According to DFT-r2SCAN, MnNi3Be2 (Cmmm) has a mass per unit volume of 6.88 g cm⁻³, an E_hull (compound itself excluded from the hull) of 111 meV atom⁻¹, an E_coh of 4.43 eV atom⁻¹ and a total density of states (TDOS) at E_F of 0.31 per eV per atom.

According to DFT-r2SCAN, cubic GeHfRu2 (Fm-3m, no. 225) has a mass per unit volume of 12.54 g cm⁻³, an E_hull (compound itself excluded from the hull) of -83 meV atom⁻¹ and an E_coh of 6.40 eV atom⁻¹.

According to r2SCAN+D4, monoclinic C5H7S2Cl (P21/m, no. 11) has a mass per unit volume of 1.61 g cm⁻³ and an E_hull (compound itself excluded from the hull) of 81 meV atom⁻¹.

According to DFT-r2SCAN, CaNiSi2 (Cmcm) has a mass per unit volume of 3.86 g cm⁻³, an E_hull (compound itself excluded from the hull) of -12 meV atom⁻¹, an E_coh of 4.63 eV atom⁻¹ and a total density of states (TDOS) at E_F of 0.39 per eV per atom.

Experiment gives YAl3 (hexagonal, high-temperature) a density of 3.6 g/cm³. According to DFT-r2SCAN, L12 yttrium trialuminide has a mass per unit volume of 3.69 g cm⁻³, an E_hull (compound itself excluded from the hull) of 29 meV atom⁻¹, an E_coh of 4.16 eV atom⁻¹ and a total density of states (TDOS) at E_F of 0.27 per eV per atom.

At the r2SCAN+U level, cubic ClCr (Fm-3m, no. 225) shows a mass per unit volume of 3.57 g cm⁻³, an E_hull (compound itself excluded from the hull) of 488 meV atom⁻¹ and a total density of states (TDOS) at E_F of 0.16 per eV per atom.

According to r2SCAN+U, MnV(PO4)2F2 (P-1) has a mass per unit volume of 3.33 g cm⁻³ and an E_hull (compound itself excluded from the hull) of 16 meV atom⁻¹.

At the DFT-r2SCAN level, PrMg4Pd2Pb (I4/mmm) shows a mass per unit volume of 6.11 g cm⁻³ and a total density of states (TDOS) at E_F of 0.424 per eV per atom.

According to r2SCAN+rVV10, tetragonal Cl2O6Te5Th6 (I4mm, no. 107) has a mass per unit volume of 8.80 g cm⁻³ and an E_coh of 6.67 eV atom⁻¹.

As measured, MoN (phase not stated) has a density of 9180 kg/m³. According to DFT-PBE, NiAs-type MoN (P63/mmc) has a mass per unit volume of 9.08 g cm⁻³, an E_coh of 6.18 eV atom⁻¹ and a total density of states (TDOS) at E_F of 0.47 per eV per atom.

At the DFT-r2SCAN level, monoclinic AuPt3RbSn4 (Cm, no. 8) shows a mass per unit volume of 9.84 g cm⁻³, an E_hull (compound itself excluded from the hull) of 119 meV atom⁻¹, an E_coh of 4.22 eV atom⁻¹ and a total density of states (TDOS) at E_F of 0.30 per eV per atom.

At the DFT-PBE level, cubic O4SiV2 (Fd-3m, no. 227) shows a mass per unit volume of 4.62 g cm⁻³, an E_hull (compound itself excluded from the hull) of 163 meV atom⁻¹ and an E_coh of 6.14 eV atom⁻¹.